With N12, we obtain for silicon(311) (H-terminated 6.6 Å slab) a theoretical smallest direct gap of 2.019 eV. Experimentally, bulk Si (Fd-3m) has a smallest direct gap of 3.5 eV (298 K, at zone centre).
Calculations on NbGaF$_{6}$(001) (Fm-3m) (film 4.5 angstroms in thickness) with HSE yield a theoretical smallest direct gap of 5.149 eV.
Calculations on the (010) surface of K2BC3N3 (Fdd2) (10.0 Å film) with HSE yield a theoretical smallest direct gap of 3.158 eV.
With HSE, we obtain for MgBe$_{2}$Se$_{3}$(010) (Cc) (film 17.3 angstroms in thickness) a theoretical smallest direct gap of 3.703 eV.